Relaxed structures from a DFT study of these cases:
- a layer of atomic F on the Si-terminated C49-TiSi2(021) surface; axes a < c < b, 9.8 F atoms/nm²
- subsurface interstitial F under the Si-terminated C49-TiSi2(021) surface; axes a < c < b
- inward diffusion of F at the Si-terminated C49-TiSi2(021) surface; axes a < c < b
- outward diffusion of F at the Si-terminated C49-TiSi2(021) surface; axes a < c < b
- the transition state for diffusion of F into the Si-terminated C49-TiSi2(021) surface; axes a < c < b

They can include metastable forms, forms that only their symmetry keeps from distorting, and reference structures, such as a clean host or a free molecule. Many lattices were held, and may come from another functional. Learned potentials proposed many of the starting structures, and made any amorphous part.

A slab (8 F, 48 Si and 24 Ti atoms), relaxed in rev-vdW-DF2 with the first 24 atoms held:
80
Lattice="9.3262 0 0 -3.2944 8.7249 0 0 0 25.3" pbc="T T F"
Si 5.663 0.383 5.5
Si 7.674 3.291 5.5
Si 0.358 6.2 5.5
Si 3.088 2.163 5.871
Si 5.099 5.072 5.871
Si -2.217 7.98 5.871
Ti 8.273 0.728 6.526
Ti 0.958 3.636 6.526
Ti 2.968 6.545 6.526
Ti 5.544 2.615 6.798
Ti -1.771 5.523 6.798
Ti 0.239 8.431 6.798
Si 1.403 1.179 7.454
Si 3.414 4.087 7.454
Si 5.425 6.996 7.454
Si 6.144 0.051 7.824
Si 8.154 2.959 7.824
Si 0.839 5.868 7.824
Si 4.296 1.328 8.66
Si 6.307 4.237 8.66
Si -1.009 7.145 8.66
Si 9.037 0.2 9.031
Si 1.721 3.109 9.031
Si 3.732 6.017 9.031
Ti 6.919 1.659 9.71
Ti -0.407 4.572 9.713
Ti 1.612 7.484 9.705
Ti 2.173 0.647 10.003
Ti 4.181 3.553 10.005
Ti 6.19 6.468 9.99
Si 0.054 2.114 10.647
Si 2.052 5.013 10.637
Si 4.083 7.93 10.613
Si 4.771 0.996 10.995
Si 6.772 3.889 10.987
Si -0.536 6.815 10.99
Si -2.378 8.096 11.847
Si 2.934 2.268 11.859
Si 4.962 5.168 11.871
Si 7.683 1.125 12.236
Si 2.42 6.973 12.186
Si 0.349 4.055 12.251
Ti -1.783 5.51 12.792
Ti 5.541 2.594 12.869
Ti 0.24 8.419 12.856
Ti 4.842 7.403 13.148
Ti 0.825 1.578 13.188
Ti 2.828 4.488 13.166
Si 5.985 0.13 13.824
Si 7.999 2.94 13.814
Si 0.862 6.028 13.774
Si 3.41 1.938 14.2
Si 5.508 4.81 14.211
Si -1.904 7.742 14.181
F -0.74 5.265 14.67
Si 8.905 0.225 15.107
Si 3.672 6.072 15.066
Si 1.624 3.26 15.158
Si 6.276 2.081 15.446
Si 0.929 7.888 15.416
Ti 2.129 0.679 15.981
Ti 4.149 3.562 16.037
Ti 6.125 6.476 16.057
Ti 3.405 8.301 16.292
Ti -0.561 2.41 16.354
Si -1.028 5.009 16.519
Ti 1.597 5.575 16.477
Si 4.621 1.05 16.977
Si 6.514 3.707 17.227
Si -0.51 7.195 17.262
Si 4.453 5.546 17.7
F 1.235 1.957 17.751
F 2.961 6.679 17.833
F 8.094 0.538 17.926
Si 6.022 7.993 17.873
Si 2.65 3.122 17.962
F 1.543 4.381 18.325
F 4.524 5.427 19.325
F -2.894 8.182 19.421
F 2.967 2.625 19.461

A slab (8 F, 48 Si and 24 Ti atoms), relaxed in rev-vdW-DF2 with the first 24 atoms held:
80
Lattice="9.3262 0 0 -3.2944 8.7249 0 0 0 25.3" pbc="T T F"
Si 5.663 0.383 5.5
Si 7.674 3.291 5.5
Si 0.358 6.2 5.5
Si 3.088 2.163 5.871
Si 5.099 5.072 5.871
Si -2.217 7.98 5.871
Ti 8.273 0.728 6.526
Ti 0.958 3.636 6.526
Ti 2.968 6.545 6.526
Ti 5.544 2.615 6.798
Ti -1.771 5.523 6.798
Ti 0.239 8.431 6.798
Si 1.403 1.179 7.454
Si 3.414 4.087 7.454
Si 5.425 6.996 7.454
Si 6.144 0.051 7.824
Si 8.154 2.959 7.824
Si 0.839 5.868 7.824
Si 4.296 1.328 8.66
Si 6.307 4.237 8.66
Si -1.009 7.145 8.66
Si 9.037 0.2 9.031
Si 1.721 3.109 9.031
Si 3.732 6.017 9.031
Ti 6.911 1.67 9.698
Ti -0.398 4.58 9.701
Ti 1.608 7.477 9.702
Ti 2.164 0.644 10.027
Ti 4.184 3.549 10.001
Ti 6.197 6.473 10.019
Si 0.051 2.12 10.635
Si 2.062 5.018 10.63
Si 4.07 7.926 10.63
Si 4.769 0.984 10.978
Si 6.782 3.916 10.981
Si -0.529 6.818 10.985
Si 2.943 2.256 11.863
Si 4.942 5.168 11.852
Si -2.354 8.084 11.927
Si 7.657 1.149 12.195
Si 0.37 4.051 12.216
Si 2.378 6.939 12.218
Ti 5.521 2.596 12.811
Ti -1.752 5.541 12.844
Ti 0.243 8.412 12.86
Ti 4.833 7.378 13.134
Ti 0.79 1.622 13.19
Ti 2.827 4.471 13.157
Si 7.958 3.134 13.722
Si 6.017 0.124 13.793
Si 0.709 5.946 13.822
Si 3.474 1.894 14.193
Si 5.506 4.765 14.166
Si -1.817 7.698 14.28
F 8.83 0.721 14.708
Si 3.709 6.04 15.047
Si 1.701 3.144 15.171
Si 6.271 2.031 15.394
Si 0.982 7.92 15.388
Si -0.954 4.975 15.472
Ti -0.599 2.416 16.041
Ti 4.226 3.536 15.992
Ti 6.211 6.337 16.046
Ti 2.265 0.672 16.064
Ti 1.557 5.462 16.284
Ti 3.347 8.202 16.314
Si 9.137 0.002 16.651
Si 4.74 1.05 17.003
Si 6.74 3.794 16.989
Si -0.499 6.887 16.989
Si 4.412 5.5 17.652
F 2.908 6.61 17.77
Si 2.834 3.099 18.028
F 1.879 1.692 18.067
F 1.498 4.194 18.113
Si -2.417 6.616 18.437
F 4.507 5.504 19.287
F -2.74 7.965 19.29
F 3.276 3.063 19.575
F -2.013 5.578 19.604

A slab (8 F, 48 Si and 24 Ti atoms), relaxed in rev-vdW-DF2 with the first 24 atoms held:
80
Lattice="9.3262 0 0 -3.2944 8.7249 0 0 0 25.3" pbc="T T F"
Si 5.663 0.383 5.5
Si 7.674 3.291 5.5
Si 0.358 6.2 5.5
Si 3.088 2.163 5.871
Si 5.099 5.072 5.871
Si -2.217 7.98 5.871
Ti 8.273 0.728 6.526
Ti 0.958 3.636 6.526
Ti 2.968 6.545 6.526
Ti 5.544 2.615 6.798
Ti -1.771 5.523 6.798
Ti 0.239 8.431 6.798
Si 1.403 1.179 7.454
Si 3.414 4.087 7.454
Si 5.425 6.996 7.454
Si 6.144 0.051 7.824
Si 8.154 2.959 7.824
Si 0.839 5.868 7.824
Si 4.296 1.328 8.66
Si 6.307 4.237 8.66
Si -1.009 7.145 8.66
Si 9.037 0.2 9.031
Si 1.721 3.109 9.031
Si 3.732 6.017 9.031
Ti 6.915 1.68 9.724
Ti -0.395 4.566 9.699
Ti 1.612 7.491 9.715
Ti 2.166 0.63 9.979
Ti 4.182 3.552 10.023
Ti 6.197 6.467 10.014
Si 0.053 2.112 10.635
Si 2.058 5.021 10.647
Si 4.073 7.94 10.644
Si 4.764 1.028 10.994
Si 6.8 3.948 10.989
Si -0.539 6.795 10.961
Si 2.842 2.222 11.796
Si 4.945 5.188 11.894
Si -2.346 8.091 11.876
Si 7.693 1.154 12.248
Si 0.35 4.051 12.24
Si 2.404 6.945 12.241
Ti 0.274 8.366 12.739
Ti 5.646 2.646 12.819
Ti -1.734 5.577 12.864
Ti 0.805 1.6 13.217
Ti 2.76 4.45 13.16
Ti 4.859 7.438 13.161
Si 5.971 0.181 13.796
Si 8.02 3.094 13.847
Si 0.697 5.957 13.815
F 3.943 2.882 14.107
Si 5.589 4.897 14.218
Si -1.809 7.838 14.268
Si 3.068 1.242 14.519
Si 3.657 6.074 15.023
Si 8.869 0.282 15.155
Si 1.541 3.132 15.312
Si 0.888 7.943 15.417
Si 6.294 2.134 15.461
Si -1.035 5.042 15.525
Ti 6.174 6.54 15.968
Ti 4.196 3.689 16.097
Ti -0.666 2.527 16.324
Ti 1.473 5.54 16.329
Ti 3.337 8.308 16.27
Ti 1.784 0.652 16.528
Si 4.6 1.171 16.905
Si 6.672 4.036 17.097
Si -0.632 6.91 17.061
Si 4.471 5.75 17.677
F 2.878 6.735 17.748
Si 5.945 8.242 17.857
F 7.684 0.323 18.013
Si 2.854 3.323 18.177
F 1.498 4.39 18.233
F 1.856 1.919 18.286
F 4.582 5.737 19.297
F 6.217 8.097 19.449
F 3.308 3.313 19.719

A slab (8 F, 48 Si and 24 Ti atoms), relaxed in rev-vdW-DF2 with the first 24 atoms held:
80
Lattice="9.3262 0 0 -3.2944 8.7249 0 0 0 25.3" pbc="T T F"
Si 5.663 0.383 5.5
Si 7.674 3.291 5.5
Si 0.358 6.2 5.5
Si 3.088 2.163 5.871
Si 5.099 5.072 5.871
Si -2.217 7.98 5.871
Ti 8.273 0.728 6.526
Ti 0.958 3.636 6.526
Ti 2.968 6.545 6.526
Ti 5.544 2.615 6.798
Ti -1.771 5.523 6.798
Ti 0.239 8.431 6.798
Si 1.403 1.179 7.454
Si 3.414 4.087 7.454
Si 5.425 6.996 7.454
Si 6.144 0.051 7.824
Si 8.154 2.959 7.824
Si 0.839 5.868 7.824
Si 4.296 1.328 8.66
Si 6.307 4.237 8.66
Si -1.009 7.145 8.66
Si 9.037 0.2 9.031
Si 1.721 3.109 9.031
Si 3.732 6.017 9.031
Ti 6.914 1.671 9.725
Ti -0.397 4.571 9.727
Ti 1.616 7.48 9.713
Ti 2.17 0.641 10.004
Ti 4.173 3.55 10
Ti 6.196 6.474 9.998
Si 0.056 2.112 10.65
Si 2.082 5.045 10.634
Si 4.075 7.939 10.654
Si 6.733 3.944 10.943
Si 4.756 0.98 10.977
Si -0.517 6.82 11
Si 4.935 5.193 11.832
Si 2.913 2.266 11.857
Si -2.356 8.064 11.87
Si 7.718 1.084 12.239
Si 0.432 4.076 12.207
Si 2.391 6.98 12.257
Ti 5.42 2.536 12.814
Ti -1.699 5.587 12.894
Ti 0.274 8.435 12.874
Ti 0.857 1.537 13.162
Ti 2.827 4.507 13.164
Ti 4.852 7.409 13.181
F 7.125 3.501 13.478
Si 6.062 0.221 13.881
Si 0.742 5.989 13.875
Si -0.664 3.137 14.145
Si 5.305 4.899 14.13
Si 3.445 1.902 14.22
Si -1.835 7.739 14.231
Si 3.605 6.114 15.086
Si 8.935 0.225 15.198
Si 1.728 3.238 15.198
Si 0.981 7.964 15.443
Si 6.309 2.03 15.699
Si -0.925 5.057 15.666
Ti 2.161 0.673 16.039
Ti 4.208 3.564 16.026
Ti 6.207 6.387 15.958
Ti -0.443 2.489 16.444
Ti 1.536 5.572 16.403
Ti 3.432 8.264 16.389
Si 4.64 1.003 17.121
Si 6.782 3.935 17.137
Si -0.553 7.03 17.106
Si 4.522 5.476 17.693
F 1.301 1.899 17.793
F 3.022 6.599 17.851
Si 6.109 7.789 17.884
Si 2.702 3.143 17.953
F 8.039 0.11 18.123
F 1.486 4.343 18.212
F 4.678 5.417 19.318
F -2.633 7.999 19.371
F 2.981 2.75 19.489

A slab (8 F, 48 Si and 24 Ti atoms), relaxed in rev-vdW-DF2 with the first 24 atoms held:
80
Lattice="9.3262 0 0 -3.2944 8.7249 0 0 0 25.3" pbc="T T F"
Si 5.663 0.383 5.5
Si 7.674 3.291 5.5
Si 0.358 6.2 5.5
Si 3.088 2.163 5.871
Si 5.099 5.072 5.871
Si -2.217 7.98 5.871
Ti 8.273 0.728 6.526
Ti 0.958 3.636 6.526
Ti 2.968 6.545 6.526
Ti 5.544 2.615 6.798
Ti -1.771 5.523 6.798
Ti 0.239 8.431 6.798
Si 1.403 1.179 7.454
Si 3.414 4.087 7.454
Si 5.425 6.996 7.454
Si 6.144 0.051 7.824
Si 8.154 2.959 7.824
Si 0.839 5.868 7.824
Si 4.296 1.328 8.66
Si 6.307 4.237 8.66
Si -1.009 7.145 8.66
Si 9.037 0.2 9.031
Si 1.721 3.109 9.031
Si 3.732 6.017 9.031
Ti 6.928 1.662 9.7
Ti -0.412 4.572 9.724
Ti 1.606 7.478 9.719
Ti 2.187 0.659 9.98
Ti 4.18 3.552 10.014
Ti 6.197 6.467 10.025
Si 0.053 2.115 10.632
Si 2.05 5.017 10.643
Si 4.072 7.932 10.648
Si 4.792 1.02 10.958
Si 6.752 3.877 10.99
Si -0.564 6.814 10.993
Si -2.359 8.192 11.801
Si 2.938 2.248 11.877
Si 4.932 5.173 11.886
Si 7.674 1.15 12.239
Si 0.352 4.03 12.248
Si 2.398 6.924 12.241
Ti 0.333 8.424 12.726
Ti -1.754 5.414 12.822
Ti 5.51 2.555 12.867
Ti 0.791 1.609 13.216
Ti 2.799 4.458 13.174
Ti 4.858 7.46 13.167
Si 6.013 0.149 13.809
Si 0.654 5.977 13.814
Si 7.97 3.05 13.853
F -2.501 6.925 14.137
Si 5.425 4.689 14.195
Si 3.365 1.829 14.282
Si -1.362 8.363 14.451
Si 3.647 6.053 15.04
Si 8.874 0.344 15.214
Si 1.588 3.276 15.16
Si 0.927 7.981 15.398
Si 6.247 2.096 15.531
Si -1.041 4.977 15.543
Ti 4.122 3.557 16.024
Ti 6.088 6.384 16.086
Ti -0.579 2.559 16.343
Ti 1.469 5.598 16.3
Ti 3.366 8.285 16.306
Ti 1.977 0.977 16.489
Si -0.708 6.97 16.986
Si 4.619 1.019 17.07
Si 6.666 3.938 17.127
Si 4.368 5.499 17.718
F 0.596 1.791 17.806
F 2.852 6.596 17.768
Si 2.771 3.353 18
Si 5.913 7.791 17.996
F 7.789 0.008 18.182
F 1.401 4.364 18.162
F 4.428 5.452 19.357
F 2.83 2.802 19.509
F -2.822 8.017 19.476

A slab (8 F, 48 Si and 24 Ti atoms), relaxed in rev-vdW-DF2 with the first 24 atoms held:
80
Lattice="9.3262 0 0 -3.2944 8.7249 0 0 0 25.3" pbc="T T F"
Si 5.663 0.383 5.5
Si 7.674 3.291 5.5
Si 0.358 6.2 5.5
Si 3.088 2.163 5.871
Si 5.099 5.072 5.871
Si -2.217 7.98 5.871
Ti 8.273 0.728 6.526
Ti 0.958 3.636 6.526
Ti 2.968 6.545 6.526
Ti 5.544 2.615 6.798
Ti -1.771 5.523 6.798
Ti 0.239 8.431 6.798
Si 1.403 1.179 7.454
Si 3.414 4.087 7.454
Si 5.425 6.996 7.454
Si 6.144 0.051 7.824
Si 8.154 2.959 7.824
Si 0.839 5.868 7.824
Si 4.296 1.328 8.66
Si 6.307 4.237 8.66
Si -1.009 7.145 8.66
Si 9.037 0.2 9.031
Si 1.721 3.109 9.031
Si 3.732 6.017 9.031
Ti 6.907 1.665 9.699
Ti -0.413 4.585 9.681
Ti 1.606 7.493 9.699
Ti 2.174 0.65 10.019
Ti 4.182 3.554 10.015
Ti 6.201 6.459 9.999
Si 0.045 2.11 10.631
Si 2.062 5.034 10.628
Si 4.066 7.934 10.635
Si 4.772 1.001 10.991
Si 6.796 3.901 10.993
Si -0.526 6.811 10.996
Si -2.37 8.063 11.846
Si 2.962 2.258 11.914
Si 4.971 5.17 11.854
Si 0.307 4.087 12.137
Si 7.682 1.143 12.234
Si 2.366 6.958 12.229
Ti 5.56 2.605 12.854
Ti -1.758 5.506 12.883
Ti 0.253 8.434 12.877
Ti 0.785 1.564 13.12
Ti 2.838 4.542 13.11
Ti 4.83 7.391 13.141
Si 6.006 0.148 13.816
Si 7.999 3.04 13.871
Si 0.709 5.993 13.874
Si 5.456 4.798 14.195
Si -1.824 7.706 14.17
Si 3.613 1.857 14.328
F 1.447 3.337 14.264
Si 8.961 0.227 15.041
Si 3.634 6.055 15.103
Si 6.23 2.113 15.457
Si 0.985 7.959 15.468
Si -0.935 4.959 15.571
Ti 6.225 6.437 15.907
Ti 2.132 0.62 15.981
Si 1.692 3.133 16.022
Ti 4.189 3.64 16.153
Ti 3.485 8.365 16.274
Ti -0.708 2.308 16.448
Ti 1.566 5.664 16.586
Si 4.652 1.088 17.037
Si 6.728 3.978 17.096
Si -0.633 6.935 17.068
Si -2.977 8.353 17.585
Si 4.636 5.81 17.705
F 8.022 0.665 17.785
F 3.113 6.896 17.837
Si 3.007 3.478 18.453
F 1.808 4.738 18.548
F 1.933 2.263 18.743
F -2.813 8.324 19.198
F 4.858 5.868 19.306
F 3.715 3.533 19.895

A slab (8 F, 48 Si and 24 Ti atoms), relaxed in rev-vdW-DF2 with the first 24 atoms held:
80
Lattice="9.3262 0 0 -3.2944 8.7249 0 0 0 25.3" pbc="T T F"
Si 5.663 0.383 5.5
Si 7.674 3.291 5.5
Si 0.358 6.2 5.5
Si 3.088 2.163 5.871
Si 5.099 5.072 5.871
Si -2.217 7.98 5.871
Ti 8.273 0.728 6.526
Ti 0.958 3.636 6.526
Ti 2.968 6.545 6.526
Ti 5.544 2.615 6.798
Ti -1.771 5.523 6.798
Ti 0.239 8.431 6.798
Si 1.403 1.179 7.454
Si 3.414 4.087 7.454
Si 5.425 6.996 7.454
Si 6.144 0.051 7.824
Si 8.154 2.959 7.824
Si 0.839 5.868 7.824
Si 4.296 1.328 8.66
Si 6.307 4.237 8.66
Si -1.009 7.145 8.66
Si 9.037 0.2 9.031
Si 1.721 3.109 9.031
Si 3.732 6.017 9.031
Ti 6.916 1.668 9.705
Ti -0.404 4.574 9.705
Ti 1.609 7.485 9.705
Ti 2.176 0.647 10.005
Ti 4.184 3.551 10.003
Ti 6.198 6.462 10.005
Si 0.052 2.114 10.639
Si 2.057 5.025 10.635
Si 4.069 7.932 10.633
Si 4.772 1.002 10.986
Si 6.78 3.904 10.989
Si -0.532 6.815 10.988
Si -2.372 8.093 11.847
Si 2.931 2.276 11.855
Si 4.942 5.175 11.854
Si 7.678 1.133 12.234
Si 0.36 4.047 12.237
Si 2.372 6.962 12.23
Ti 5.546 2.6 12.839
Ti -1.765 5.51 12.841
Ti 0.243 8.441 12.843
Ti 4.847 7.408 13.143
Ti 0.814 1.59 13.17
Ti 2.815 4.495 13.151
Si 5.997 0.155 13.813
Si 8.004 3.044 13.805
Si 0.687 5.983 13.803
Si 3.435 1.936 14.189
Si 5.464 4.778 14.178
Si -1.85 7.721 14.166
Si 3.679 6.077 15.045
Si 8.96 0.221 15.133
Si 1.624 3.216 15.127
Si -1.016 4.965 15.437
Si 0.955 7.966 15.424
Si 6.251 2.106 15.477
Ti 6.207 6.44 15.949
Ti 2.151 0.634 15.954
Ti 4.097 3.563 16.03
Ti -0.564 2.512 16.267
Ti 1.514 5.595 16.282
Ti 3.441 8.324 16.297
Si -0.647 6.822 16.929
Si 4.66 1.064 17.02
Si 6.695 3.945 17.057
Si 4.473 5.544 17.638
F 3.093 6.785 17.764
F 0.716 2.725 17.876
Si 2.398 3.347 17.95
F 8.098 0.244 18.02
F 1.316 0.424 17.993
Si 6.175 7.902 17.965
F 1.601 4.832 18.276
F 4.546 5.379 19.253
F 2.691 2.799 19.432
F 6.278 7.542 19.529

A slab (8 F, 48 Si and 24 Ti atoms), relaxed in rev-vdW-DF2 with the first 24 atoms held:
80
Lattice="9.3262 0 0 -3.2944 8.7249 0 0 0 25.3" pbc="T T F"
Si 5.663 0.383 5.5
Si 7.674 3.291 5.5
Si 0.358 6.2 5.5
Si 3.088 2.163 5.871
Si 5.099 5.072 5.871
Si -2.217 7.98 5.871
Ti 8.273 0.728 6.526
Ti 0.958 3.636 6.526
Ti 2.968 6.545 6.526
Ti 5.544 2.615 6.798
Ti -1.771 5.523 6.798
Ti 0.239 8.431 6.798
Si 1.403 1.179 7.454
Si 3.414 4.087 7.454
Si 5.425 6.996 7.454
Si 6.144 0.051 7.824
Si 8.154 2.959 7.824
Si 0.839 5.868 7.824
Si 4.296 1.328 8.66
Si 6.307 4.237 8.66
Si -1.009 7.145 8.66
Si 9.037 0.2 9.031
Si 1.721 3.109 9.031
Si 3.732 6.017 9.031
Ti 6.908 1.673 9.667
Ti -0.398 4.572 9.713
Ti 1.612 7.483 9.712
Ti 2.169 0.642 10.02
Ti 4.182 3.553 9.993
Ti 6.2 6.468 10.016
Si 2.057 5.028 10.631
Si 0.06 2.12 10.665
Si 4.068 7.927 10.662
Si 4.761 0.998 10.986
Si 6.779 3.919 10.989
Si -0.506 6.793 11.001
Si 4.938 5.149 11.845
Si 2.96 2.286 11.855
Si -2.288 8.027 11.921
Si 7.429 1.329 12.059
Si 0.354 4.056 12.241
Si 2.364 6.963 12.238
Ti 5.55 2.595 12.886
Ti -1.753 5.519 12.885
Ti 0.241 8.42 12.872
F 8.516 0.568 13.223
Ti 0.956 1.709 13.24
Ti 2.832 4.493 13.155
Ti 4.799 7.237 13.216
Si 0.694 5.967 13.84
Si 5.918 0.113 13.863
Si 8.02 3.147 13.869
Si 3.483 1.928 14.208
Si 5.467 4.769 14.183
Si -1.831 7.692 14.281
Si 1.723 3.265 15.141
Si 3.665 5.996 15.111
Si 0.941 7.923 15.436
Si 6.346 2.044 15.529
Si -0.979 5 15.53
Si 9.046 0.088 15.571
Ti 2.205 0.7 16.002
Ti 6.194 6.326 16.039
Ti 4.221 3.52 16.056
Ti -0.463 2.527 16.257
Ti 1.493 5.531 16.343
Ti 3.387 8.215 16.351
Si 4.675 1.023 17.035
Si 6.786 3.866 17.099
Si -0.61 6.933 17.054
F 1.274 1.915 17.728
Si 4.439 5.424 17.722
F 2.926 6.517 17.812
Si 2.63 3.124 17.921
Si 5.977 7.754 17.93
F 1.419 4.328 18.16
F 4.521 8.608 18.25
F 4.576 5.402 19.349
F -2.603 8.218 19.281
F 2.909 2.737 19.46

A slab (8 F, 48 Si and 24 Ti atoms), relaxed in rev-vdW-DF2 with the first 24 atoms held:
80
Lattice="9.3262 0 0 -3.2944 8.7249 0 0 0 25.3" pbc="T T F"
Si 5.663 0.383 5.5
Si 7.674 3.291 5.5
Si 0.358 6.2 5.5
Si 3.088 2.163 5.871
Si 5.099 5.072 5.871
Si -2.217 7.98 5.871
Ti 8.273 0.728 6.526
Ti 0.958 3.636 6.526
Ti 2.968 6.545 6.526
Ti 5.544 2.615 6.798
Ti -1.771 5.523 6.798
Ti 0.239 8.431 6.798
Si 1.403 1.179 7.454
Si 3.414 4.087 7.454
Si 5.425 6.996 7.454
Si 6.144 0.051 7.824
Si 8.154 2.959 7.824
Si 0.839 5.868 7.824
Si 4.296 1.328 8.66
Si 6.307 4.237 8.66
Si -1.009 7.145 8.66
Si 9.037 0.2 9.031
Si 1.721 3.109 9.031
Si 3.732 6.017 9.031
Ti 6.902 1.676 9.679
Ti -0.402 4.585 9.706
Ti 1.599 7.48 9.705
Ti 2.173 0.647 10.021
Ti 4.19 3.548 9.996
Ti 6.197 6.465 10.019
Si 0.056 2.124 10.632
Si 2.057 5.024 10.63
Si 4.063 7.924 10.627
Si 4.783 0.989 10.989
Si 6.79 3.904 10.993
Si -0.54 6.817 10.998
Si 4.95 5.148 11.85
Si 2.969 2.273 11.852
Si -2.341 8.068 11.927
Si 7.624 1.18 12.122
Si 0.362 4.054 12.227
Si 2.369 6.952 12.222
Ti 5.557 2.594 12.867
Ti -1.759 5.523 12.886
Ti 0.252 8.419 12.871
Ti 0.851 1.66 13.123
Ti 4.787 7.347 13.11
Ti 2.833 4.487 13.158
Si 8.023 3.077 13.842
Si 0.714 5.954 13.83
Si 5.999 0.128 13.851
F 8.811 0.363 14.168
Si 3.475 1.907 14.188
Si 5.465 4.784 14.176
Si -1.658 7.587 14.418
Si 1.694 3.183 15.134
Si 3.673 6.043 15.091
Si 0.975 7.908 15.443
Si 6.375 2.039 15.513
Si -0.993 5.01 15.497
Si 9.087 0.099 15.917
Ti 2.246 0.7 16.042
Ti 4.211 3.52 16.02
Ti 6.166 6.337 16.09
Ti -0.496 2.619 16.329
Ti 1.5 5.47 16.299
Ti 3.362 8.179 16.468
Si 4.714 1.042 17.037
Si -0.598 6.903 17.049
Si 6.744 3.886 17.094
Si 4.375 5.374 17.714
F 2.841 6.452 17.823
F 1.523 1.757 17.895
Si 2.69 3.071 17.943
F 1.358 4.189 18.083
Si 5.945 7.539 18.149
F 4.516 8.423 18.463
F 4.504 5.354 19.348
F 3.036 2.888 19.506
F -2.648 7.829 19.548

A slab (8 F, 48 Si and 24 Ti atoms), relaxed in rev-vdW-DF2 with the first 24 atoms held:
80
Lattice="9.3262 0 0 -3.2944 8.7249 0 0 0 25.3" pbc="T T F"
Si 5.663 0.383 5.5
Si 7.674 3.291 5.5
Si 0.358 6.2 5.5
Si 3.088 2.163 5.871
Si 5.099 5.072 5.871
Si -2.217 7.98 5.871
Ti 8.273 0.728 6.526
Ti 0.958 3.636 6.526
Ti 2.968 6.545 6.526
Ti 5.544 2.615 6.798
Ti -1.771 5.523 6.798
Ti 0.239 8.431 6.798
Si 1.403 1.179 7.454
Si 3.414 4.087 7.454
Si 5.425 6.996 7.454
Si 6.144 0.051 7.824
Si 8.154 2.959 7.824
Si 0.839 5.868 7.824
Si 4.296 1.328 8.66
Si 6.307 4.237 8.66
Si -1.009 7.145 8.66
Si 9.037 0.2 9.031
Si 1.721 3.109 9.031
Si 3.732 6.017 9.031
Ti 6.905 1.669 9.699
Ti -0.404 4.581 9.702
Ti 1.602 7.487 9.706
Ti 2.171 0.65 10.017
Ti 4.187 3.554 10.005
Ti 6.198 6.458 10.003
Si 0.034 2.126 10.613
Si 2.06 5.03 10.633
Si 4.056 7.932 10.628
Si 4.77 0.991 10.993
Si 6.787 3.912 11.004
Si -0.525 6.801 11.006
Si 4.935 5.2 11.829
Si -2.375 8.054 11.839
Si 2.949 2.275 11.864
Si 7.665 1.141 12.208
Si 0.387 4.054 12.231
Si 2.354 6.964 12.241
Ti 5.533 2.599 12.851
Ti -1.74 5.486 12.915
Ti 0.215 8.442 12.878
Ti 0.818 1.557 13.069
Ti 2.858 4.516 13.113
Ti 4.822 7.429 13.147
Si 5.955 0.179 13.809
Si 7.991 3.038 13.784
Si 0.72 5.94 13.886
Si 3.271 2.036 14.21
Si 5.418 4.809 14.156
Si -1.896 7.74 14.17
Si 3.632 6.129 15.033
Si 8.857 0.311 15.086
Si 0.531 2.645 15.301
Si 6.141 2.139 15.442
Si 0.891 8.001 15.403
Si -0.946 4.921 15.595
Ti 6.218 6.396 15.902
Ti 2.05 0.626 16.032
Ti 4.103 3.677 16.039
F 1.942 3.766 16.193
Ti 3.346 8.381 16.334
Ti 1.6 5.744 16.503
Si 4.501 1.119 16.976
Ti 8.171 2.039 16.991
Si 6.593 3.997 17.067
Si -0.6 6.945 17.056
Si 4.539 5.776 17.626
Si -2.659 7.992 17.744
F 2.959 6.863 17.809
F 7.617 0.48 18
F 1.866 2.157 18.341
Si 2.99 3.388 18.401
F 1.8 4.62 18.515
F 4.675 5.739 19.244
F -2.813 8.1 19.353
F 3.543 3.25 19.899

A slab (8 F, 48 Si and 24 Ti atoms), relaxed in rev-vdW-DF2 with the first 24 atoms held:
80
Lattice="9.3262 0 0 -3.2944 8.7249 0 0 0 25.3" pbc="T T F"
Si 5.663 0.383 5.5
Si 7.674 3.291 5.5
Si 0.358 6.2 5.5
Si 3.088 2.163 5.871
Si 5.099 5.072 5.871
Si -2.217 7.98 5.871
Ti 8.273 0.728 6.526
Ti 0.958 3.636 6.526
Ti 2.968 6.545 6.526
Ti 5.544 2.615 6.798
Ti -1.771 5.523 6.798
Ti 0.239 8.431 6.798
Si 1.403 1.179 7.454
Si 3.414 4.087 7.454
Si 5.425 6.996 7.454
Si 6.144 0.051 7.824
Si 8.154 2.959 7.824
Si 0.839 5.868 7.824
Si 4.296 1.328 8.66
Si 6.307 4.237 8.66
Si -1.009 7.145 8.66
Si 9.037 0.2 9.031
Si 1.721 3.109 9.031
Si 3.732 6.017 9.031
Ti 6.917 1.668 9.707
Ti -0.404 4.577 9.706
Ti 1.61 7.483 9.704
Ti 2.173 0.644 10.005
Ti 4.185 3.551 10.003
Ti 6.198 6.468 10.006
Si 0.05 2.113 10.638
Si 2.056 5.026 10.628
Si 4.072 7.934 10.644
Si 4.774 0.994 10.984
Si 6.779 3.911 10.988
Si -0.538 6.819 10.989
Si 4.932 5.193 11.84
Si 2.938 2.258 11.856
Si -2.382 8.102 11.862
Si 7.687 1.139 12.245
Si 0.363 4.045 12.226
Si 2.375 6.955 12.231
Ti 5.561 2.596 12.836
Ti -1.78 5.536 12.833
Ti 0.245 8.421 12.841
Ti 2.826 4.481 13.126
Ti 0.816 1.593 13.177
Ti 4.836 7.419 13.178
Si 5.998 0.148 13.821
Si 8.019 3.077 13.802
Si 0.685 5.96 13.799
Si 3.49 1.887 14.186
Si 5.439 4.794 14.15
Si -1.88 7.773 14.201
Si 1.732 3.165 15.092
Si 3.603 6.027 15.063
Si 8.955 0.311 15.252
Si 6.353 2.108 15.449
Si -1.1 5.079 15.381
Si 0.944 7.886 15.406
Ti 6.125 6.45 15.925
Ti 2.201 0.693 16.032
Ti 4.203 3.534 16.008
Ti -0.466 2.76 16.294
Ti 1.361 5.386 16.31
Ti 3.415 8.252 16.291
Si 4.743 1.027 16.901
Si 6.671 3.961 17.027
Si -0.657 6.913 16.998
F 0.514 3.939 17.582
Si 4.401 5.502 17.647
F 2.889 6.476 17.815
Si 5.996 7.845 17.847
F 1.907 1.66 18.017
F 7.868 0.057 18.102
Si 3.141 2.863 18.298
F 2.348 3.837 19.315
F 4.688 5.476 19.254
F -2.698 8.11 19.301
F 4.051 2.048 19.378
